formula & symmetry & theory & min. optical phonon freq. at Γ (imag. as negative) [cm-1] \\
\hline
CoCu$_2$Hf$_2$IrSc$_2$ & P$\bar{4}$m2 & PET-OMat-S (machine-learned potential) & 48.95 \\
SrPd2CdAl & I-4m2 & HSE06 & 70.16 \\